| formula | space group | system | method | E$_{vac}$ − E$_{F}$ [eV] |
|---|---|---|---|---|
| LuRu$_{2}$P$_{2}$(001) | I4/mmm, tetragonal | - | r²SCAN | 2.30 |
| CaRhIn$_{4}$(211) | Pmma, orthorhombic | - | r²SCAN | 3.99 |
| RhZn$_{6}$(010) | Cmmm, orthorhombic | - | r²SCAN+rVV10 | 3.93 |
| PtTe5 | P-3m1 | (0001) surface | r²SCAN | 5.14 |
| KCuMnSe$_{3}$(011) | P2$_{1}$/m, monoclinic | - | r²SCAN | 4.88 |
| Fe$_{2}$CoSn$_{3}$(001) | Cmmm, orthorhombic | - | r²SCAN | 4.64 |
| CuAl2-type Ta$_{2}$Ni(312) | I4/mcm, tetragonal | non-spin-polarized | r²SCAN | 4.25 |
| LiHf$_{3}$N$_{4}$(100) | I4/mmm, tetragonal | - | r²SCAN | 2.69 |
| Sc2HfN3 | C2/m | (10-1) surface | r²SCAN | 1.99 |
| Sc8RuAg2 | C2/m | (11-1) surface | r²SCAN | 2.87 |
| Nb$_{8}$Fe(101) | Fmmm, orthorhombic | - | r²SCAN+rVV10 | 4.00 |
| HfTiIr(013) | Imma, orthorhombic | - | r²SCAN | 4.01 |
| NbRhSb(100) | Pnma, orthorhombic | - | r²SCAN | 4.21 |
| YAlC(011) | Cmcm, orthorhombic | - | r²SCAN+rVV10 | 3.23 |
| W2B | I4/mcm | (312) surface | r²SCAN | 4.57 |
| MoCr$_{3}$(130) | Cmcm, orthorhombic | - | r²SCAN | 4.10 |